Simulation summary

When Sc incorporated on the Si sublattice in 4H-silicon carbide (P63mc, No. 186) (4H polytype, -1 charge state, Si site with 4 C neighbors at 1.88–1.89 Å) is calculated with r²SCAN (remark: such values missed their lab check; the frozen core may make Si's shifts 10 to 20% too large), the initial-state Si 2p core-level binding-energy shift relative to the perfect crystal, averaged over 9 atoms 3.1 Å from the defect center is -0.49 eV and the initial-state Si 2p BE shift vs. pristine bulk (one atom, 3.2 Å from defect center) is -0.45 eV.